Within rev-vdW-DF2//r²SCAN+rVV10, the etch reaction CaF2(s) + 2 CH3OH(g) → Ca(OCH3)2(g) + 2 HF(g) of bulk CaF2 (space group Fm-3m) (remark: only r2SCAN+rVV10 has a lab check's verdict) is found to have an overall reaction energy per removed atom of 5.42 eV.

Within r²SCAN+rVV10//rev-vdW-DF2, MoCl5* + Al* → MoCl4* + AlCl* on Mo(321) predosed to 5.4 Al per nm² (slab cell with a surface area of 1.11 nm²) (remark: the same calculation in rev-vdW-DF2 missed its lab check on clean surfaces' barriers; the clean surface was searched harder than the layer) is found to have a difference in gas-referenced transition-state energy between the covered and clean surfaces (covered − clean) of 2.42 eV.

A Ga atom (bonded to 4 O; 3.34 Å from the defect) at an O vacancy holding one H (charge -1; as H on metal; the missing O was bonded to 1 In and 3 Zn; nearest metals In at 1.6 Å, Zn at 2.0 Å, Zn at 2.0 Å, Zn at 2.2 Å and Zn at 3.1 Å) in a-InGaZnO (In:Ga:Zn = 2:1:3) was studied in LAK on r²SCAN geometries (remark: such values missed their lab check; a learned potential made the glass; it may ionize in a larger cell; metals trap two of the electrons, and in HSE06 such forms are almost never as stable as charge +1), where its C_Q(⁷¹Ga) equals 12.2 MHz.

Within HSE06, a Ga dangling bond (backed by two As and one O) with added NH2 near the interface of Al2O3 on cation-terminated In0.5Ga0.5As(001) (d = 0.4 Å into In0.5Ga0.5As, measured from interface 1 (Al2O3 on the upper, cation-terminated (001) face of In0.5Ga0.5As)) (remark: one site in one model) is found to have a M_tot (spin) for charge state 0 of 0.00 μB.

Within r²SCAN+rVV10, the band of the N-H stretch of hydrogen-bonded NH bonded to two Si (the higher in wavenumber of 2 such; one mode per cell) at the reacting site after the step N-H* + SiHCl3 → N-SiHCl2* + HCl on β-Si3N4(0001) covered with NH2 (6.0 nm⁻²) and NH (6.0 nm⁻²) (1.5 nm² per periodic cell) (remark: such values missed their lab check in r2SCAN+rVV10; the product may have lower forms) is found to have a harmonic wavenumber of 3312 cm-1 and a harmonic wavenumber with deuterium substituted for hydrogen of 2420 cm-1.

Ti on Mo's site in 2H-MoS2 (space group P63/mmc) (2H polytype, at the measured lattice, charge 0, atom: Mo with 6 S at 2.39 to 2.40 Å, 3.2 Å from the defect) was studied in r²SCAN, where its ground-state Bader charge of Mo equals 1.25 e and its Δq_Bader(Mo) relative to the pristine bulk equals 0.01 e.

A Pb_{In} center in bixbyite In2O3 (space group Ia-3) (1 × 10²⁰ cm⁻³ defects in the +1 charge state on C2 indium sites, excluding phonon scattering by free carriers) was studied in HSE06 (partly with r²SCAN force constants) + T-matrix and Boltzmann transport (remark: the same calculation in r2SCAN missed its lab check on dopants that give free carriers; the defect's scattering is probably a little low), where its average inverse relaxation time for phonon-defect scattering at 0.5 THz (force-constant change ΔK only) equals 0.0022 ns⁻¹, its average inverse relaxation time for phonon-defect scattering at 1 THz (force-constant change ΔK only) equals 0.034 ns⁻¹, its average inverse relaxation time for phonon-defect scattering at 1.5 THz (force-constant change ΔK only) equals 0.17 ns⁻¹, its average inverse relaxation time for phonon-defect scattering at 2 THz (force-constant change ΔK only) equals 0.58 ns⁻¹, its average inverse relaxation time for phonon-defect scattering at 3 THz (force-constant change ΔK only) equals 4.0 ns⁻¹ and its average inverse relaxation time for phonon-defect scattering at 4 THz (force-constant change ΔK only) equals 7.8 ns⁻¹.

Within r²SCAN on r²SCAN+rVV10 geometries, a Si atom (bonded to 3 C and Cl) of intact adsorbed SiMe3Cl on pristine Si0.5Ge0.5(100) with buckled dimers in a p(2×2) arrangement (adsorption density 0.82 nm⁻²) (remark: one random arrangement of the alloy; at best metastable, as a reacted form is lower) is found to have a Bader charge on Si in the ground state of 2.79 e, a Si Bader charge (core-hole state, incl. hole charge) of 1.81 e and a Bader electrons gained by the adsorbate upon core-hole creation (overestimates the charge transfer) of 0.19.

Within GGA-PBEsol, the non-close-packed step running along [11-2] on the (111) surface of Ni (space group Fm-3m) (average over 9-fold coordinated Ni atoms (neighbors within 2.94 Å) on the stepped (465) surface with 12.2 Å wide terraces and unreconstructed single-layer steps) is found to have an atomic shift from the bulk-truncated position perpendicular to the vicinal plane (positive toward the vacuum) of -0.02 Å, an average change from bulk in the lengths of bonds to neighboring atoms of -0.6 %, a centre of the occupied d band (ε_d − E_F) of -1.82 eV and a site-resolved magnetic moment of 0.68 μB.

Within r²SCAN+rVV10, the reaction 1/2 O2(g) → O(surface) on bare Ir(111) following oxygen adsorption, 23.6 × 10¹⁴ cm⁻² O added (0.76 nm² slab cell) (remark: this method missed its lab check; a rebuilt layer, which a real surface needn't reach; r2SCAN+rVV10's magnetism here may be an artefact) is found to have a mean reaction energy between zero coverage and this coverage of -1.17 eV and a coverage-averaged reaction energy, 15.7 nm⁻² → this coverage of -0.96 eV.

Within HISS, an O vacancy near the interface of amorphous HfO2 on amorphous SiO2 (1.5 Å into the amorphous SiO2 from interface 1) (remark: one site in one model; the carrier is trapped on other atoms nearby; the same calculation in HSE06 missed its lab check) is found to have a defect level (0/-1) above E_V of a-HfO2 of 5.91 eV and a defect level (-1/-2) above E_V of a-HfO2 of 6.04 eV.

Within GGA-PBEsol, silver at the coincidence-lattice interface between Mo(110) and bcc Ta(110) (area per solute 0.63 nm², surface cell ratio 9:8, relative rotation 19.5°, residual Ta strain 1.1% / 1.1%) (remark: the same calculation in r2SCAN missed its lab check; an idealized interface, with no sites tried inside the Ta; an atom of the conductor has entered the other material) is found to have a Rice-Wang strengthening energy per solute atom (positive = strengthening, negative = embrittling), solute remaining on the Ta surface of -2.68 eV.